DFT results

* SnInBa (P3m1): DFT (r2SCAN) interband ε2 (3 eV) 13, interband ε2 (5 eV) 6.3
* Sc6ZnSe3S2 (C2/m): DFT (r2SCAN) interband ε2 (3 eV) 5.6, interband ε2 (5 eV) 7.7
* kravtsovite (Ag2PdS): DFT (r2SCAN) interband ε2 (3 eV) 12, interband ε2 (5 eV) 5.5
* Ca3Pd3Zn (Cmcm): DFT (r2SCAN) interband ε2 (0.5 eV) 61, interband ε2 (0.75 eV) 51, interband ε2 (1 eV) 41, interband ε2 (1.25 eV) 23, interband ε2 (1.5 eV) 14, interband ε2 (2 eV) 8.1
* CuZrGeAs (P4/nmm): DFT (r2SCAN) interband ε2 (0.5 eV) 50, interband ε2 (0.75 eV) 42, interband ε2 (1 eV) 46, interband ε2 (1.25 eV) 30, interband ε2 (1.5 eV) 25, interband ε2 (2 eV) 26
* RhLi2Ge2 (R-3m): DFT (r2SCAN) interband ε2 (0.5 eV) 14, interband ε2 (0.75 eV) 10, interband ε2 (1 eV) 9.9, interband ε2 (1.25 eV) 11, interband ε2 (1.5 eV) 16, interband ε2 (2 eV) 18
* SnPd5Sc6 (Cmmm): DFT (r2SCAN) interband ε2 (0.5 eV) 86, interband ε2 (0.75 eV) 35, interband ε2 (1 eV) 19, interband ε2 (1.25 eV) 10, interband ε2 (1.5 eV) 8.9, interband ε2 (2 eV) 6.9
* FeSr2GeO6 (Fm-3m): r2SCAN+U interband ε2 (3 eV) 3.4, interband ε2 (5 eV) 0.67
* AuPrGe (P6_3mc): DFT (r2SCAN) interband ε2 (3 eV) 10, interband ε2 (5 eV) 12
* AlIr2Y2 (C2/c): DFT (r2SCAN) interband ε2 (0.5 eV) 63, interband ε2 (0.75 eV) 42, interband ε2 (1 eV) 33, interband ε2 (1.25 eV) 29, interband ε2 (1.5 eV) 24, interband ε2 (2 eV) 16
* In2Au9La (R-3m): DFT (r2SCAN) interband ε2 (0.5 eV) 136, interband ε2 (0.75 eV) 66, interband ε2 (1 eV) 36, interband ε2 (1.25 eV) 25, interband ε2 (1.5 eV) 20, interband ε2 (2 eV) 13
* SnSbAs (Imm2): r2SCAN+rVV10 interband ε2 (3 eV) 16, interband ε2 (5 eV) 5.0